Calculated properties

formula	symmetry	case	functional	remark	result
gas-phase dissociative ionization e⁻ + Hf(NH2)(NMe2)3 → Hf(NH2)(NMe2)2⁺ + NMe2 + 2 e⁻	-	-	ωB97M-V//ωB97X-D3(BJ)	not checked against measurements	thermochemical reaction threshold ΔE(0 K) 9.52 eV
CH₃CH₂OH* → CH₂CH₂OH* + H* on ethylbenzene-precovered Ru(0001) (1.3 molecules/nm²)	-	1.59 nm² cell, PhEt: ethylbenzene	r2SCAN+rVV10//rev-vdW-DF2	the same calculation in rev-vdW-DF2 missed its lab check on clean surfaces' barriers; the clean surface's cell may differ in width	ΔETS relative to the clean surface (gas-phase reference for both) 0.38 eV
gaseous CCl3I	-	name: trichloroiodomethane	binary-encounter-Bethe (BEB) theory on Hartree-Fock orbitals with an ωB97M-V threshold	not checked against measurements	peak total electron-impact ionisation cross-section 15.7 Å²; peak position of the electron-impact ionization cross section 66 eV
the gas-phase reaction CH3CH2OH + cyclo[NHSiH2NHSiH2] → CH3CH2OSiH2NHSiH2NH2	-	second reactant: a molecular model of a silazane ring of two Si; surface modeled: silicon nitride	PBE0-D3(BJ)//ωB97X-D3(BJ)	not checked against measurements; a structure keeps a stray imaginary mode	enthalpy of reaction at 298 K -135.9 kJ mol⁻¹
free-standing (01-12)-cut membrane of corundum-structured Ga₂O₃ (R-3c) comprising 14 cationic layers	-	Miller indices referred to a 5.0 × 5.0 × 13.4 Å cell, clean surface	one-shot HSE06 on r2SCAN+rVV10 orbitals and geometries	not checked against measurements; the k-mesh can miss a band edge	electron affinity (EA) based on the bulk conduction band edge, averaged over the top and bottom surfaces 3.52 eV
the gas-phase dissociation CHFBr2 → CFBr2 + H	-	-	ωB97M-V//ωB97X-D3(BJ)	not checked against measurements	bond dissociation energy at 0 K 4.12 eV
monoclinic HfO₂	-	In_Hf-V_O, charge -2, spin 1/2, on the O site with 3 Hf at a mean 2.08 Å, about C1 symmetry, nucleus: Hf with 7 O at 2.05 to 2.23 Å, 3.42 Å from the atom with the most spin	PBEsol on HSE06 geometries	hardly checked against measurements for such a metal; the orbital term is left out, and may be large; the isotropic part lacks core polarization	isotropic hyperfine coupling constant of ¹⁷⁷Hf 23.2 MHz; ¹⁷⁷Hf dipolar HFC A_dip (A∥ = A_iso + 2A_dip) -0.78 MHz
gas-phase ion-pair formation e⁻ + MoCp2Cl2 → MoCp2Cl⁺ + Cl⁻ + e⁻	-	-	r2SCAN-D4//ωB97X-D3(BJ)	not checked against measurements; a ground state's spin is unsure	thermochemical reaction threshold ΔE(0 K) 5.60 eV
reduced-density amorphous InGaZnO₄ (ρ = 5.24 g cm⁻³)	-	O atom (bonded to 3 In and 1 Zn at 1.99 to 2.40 Å), sample 7, generated by quenching, no defect introduced	HSE06 on r2SCAN geometries	such values missed their lab check; a learned potential made the glass; the sign means little, as η is near 1	C_Q(¹⁷O) 3.53 MHz
Si-Si bond hydrolysis (Si cluster model: SiH₂(SiH₃)-SiH₃, assisting base: ethylenediamine, solvent: water)	-	associative pathway, 3 additional explicit waters, etchant concentration 1 mol/L	ωB97M-V/SMD//B3LYP-D4	this method missed its lab check	free energy of the H-transfer transition state TS4 relative to the isolated reactants at 25 °C 69.2 kJ mol⁻¹; ΔG(separated reactants → product complex) at 25 °C -43.7 kJ mol⁻¹
Co adatom defect in free-standing monolayer WS₂ (2H phase)	-	-	DFT-HSE06	such values missed their lab check	(0/1+) thermodynamic transition level above the valence band edge 1.62 eV; (0/1+) thermodynamic transition level below the conduction band edge 0.75 eV; (+1/0) transition level referenced to vacuum -4.50 eV; (1-/0) thermodynamic transition level above the valence band edge 2.66 eV; (1-/0) thermodynamic transition level below the conduction band edge -0.30 eV; (0/-1) transition level referenced to vacuum -3.46 eV
cubic NiAl	Pm-3m, no. 221	freestanding 1.29-nm-thick (100)-oriented thin film, 9-layer slab, Al-terminated on both sides	PBEsol on rescaled r2SCAN geometries	this method missed its lab check on elements' work functions	work function Φ 3.96 eV